RPBE//rev-vdW-DF2 run on surface reaction CHCHC(CC)CHCHCC(ads) + O(ads) → CCHC(CC)CHCHCC(ads) + OH(ads) on Ru(0001) finished: activation energy E_a (reference: reactants adsorbed separately) = 1.36 eV
r²SCAN+rVV10//rev-vdW-DF2 run on surface reaction CH3C(C)CH2(ads) + O(ads) → CH3C(C)CH(ads) + OH(ads) on Mo(110) (remark: the same calculation in rev-vdW-DF2 missed its lab check) finished: activation energy E_a (reference: reactants adsorbed separately) = 1.30 eV
optB88-vdW//rev-vdW-DF2 run on surface reaction Rh(CH2CHCH2)3(ads) + O(ads) → Rh(CH2CHCH2)2(CH2CHCH)(ads) + OH(ads) on Rh(211) (remark: the same calculation in rev-vdW-DF2 missed its lab check) finished: activation energy E_a (reference: reactants adsorbed separately) = 1.26 eV
RPBE//rev-vdW-DF2 run on reaction Ni(Me-amd)2* + H* → Ni(Me-amd)* + HMe-amd* on Si-terminated NiSi2(111), HMe-amd: N,N'-dimethylacetamidine, Me-amd: N,N'-dimethylacetamidinate (remark: the saddle is only one stage's, and another may be higher; DFT didn't follow the whole path) finished: activation energy E_a (reference: reactants adsorbed separately) = 1.42 eV
rev-vdW-DF2 run on c-[CCCH2CH2CCHCH2CH2]* + O* → c-[CCCH2CH2CHCCH2CH]* + OH* on Ir(211) (remark: this method missed its lab check; the barrier may be too low, as DFT didn't follow the whole path) finished: activation energy E_a (reference: reactants adsorbed separately) = 2.23 eV
r²SCAN+rVV10//rev-vdW-DF2 run on elementary step *ZnF + *H → *Zn + *HF over W(110) (remark: the same calculation in rev-vdW-DF2 missed its lab check; the saddle is only one stage's, and another may be higher; DFT didn't follow the whole path) finished: activation energy E_a (reference: reactants adsorbed separately) = 1.61 eV